DFT results

B2LaNi8Sr (P6/mmm), Cl interstitial by r2SCAN → binding energy (BE) of one additional Cl atom -1.23 eV, excess volume of the cell with one added Cl atom over the pristine cell 22.7 Å³, total magnetic moment of the cell with one extra Cl atom relative to the pristine cell 0.00 μ_B
Ti<sub>4</sub>TaN<sub>4</sub> (#87) by r2SCAN → calculated energy gap 0.00 eV
AgNbO3 (C2/m), (110) surface by HSE06, as a correction to r2SCAN+rVV10 → HSE06 ionization potential 7.71 eV, depth of the HSE06 conduction band edge below the vacuum level at the most stable surface 4.65 eV
Rb3PaSe4 (Cmmm) by r2SCAN+rVV10 → G-modulus 15 GPa, Young's modulus of elasticity 38 GPa
ScZr<sub>5</sub>N<sub>4</sub> (#12), dilute Pd dopant by r2SCAN → enthalpy of solution of Pd 1.48 eV, solution energy of Pd at the solubility limit 2.83 eV, Pd solute misfit volume ΔV -2.4 Å³
Li<sub>3</sub>Ni<sub>4</sub>SbO<sub>8</sub> (#2) by r2SCAN+U → atomic volume 9.2 Å³ per atom
orthorhombic Al<sub>2</sub>Mo<sub>3</sub>O<sub>12</sub> by an optimally tuned hybrid (PBE-based, with a spin-orbit correction) → calculated E<sub>g</sub>^dir − E<sub>g</sub> (optimally tuned hybrid) 0.05 eV
AgScSeS (R3m) by r2SCAN+rVV10 → magnetic moment per atom 0.00 μB/atom
ZnNi<sub>2</sub>O<sub>4</sub> (#88) by r2SCAN+U → atomic volume 9.8 Å³ per atom
Zr5N6 (C2/m) by LDA → magnetic moment per atom 0.00 μB/atom
ScGa<sub>2</sub> (#74) by r2SCAN+rVV10 → G-modulus 58 GPa, Young's modulus of elasticity 143 GPa
ordered Mg<sub>0.5</sub>Cd<sub>0.5</sub>SiP<sub>2</sub> (#82), point defect H<sub>i</sub> by the study of a defect (r2SCAN, against HSE06's band edges) → E<sub>f</sub>(defect) at E<sub>F</sub> = (E<sub>V</sub> + E<sub>C</sub>)/2 for the most favorable chemical potentials 1.36 eV
hexagonal Co<sub>2</sub>Ge(0001) slab (#194) by r2SCAN → specific surface energy 1.15 J/m2
InAsTe3 (Cmc21) by rev-vdW-DF2 → mass per unit volume 6.29 g/cc, formation energy ΔE<sub>cp</sub> relative to the most competing phases 13 meV per atom
Li<sub>4</sub>Ni<sub>3</sub>Ti<sub>5</sub>O<sub>16</sub> (#1) by r2SCAN+U+rVV10 → G-modulus 67 GPa, Young's modulus of elasticity 173 GPa
Sr<sub>3</sub>Bi<sub>5</sub> (#43) by r2SCAN → calculated energy gap 0.00 eV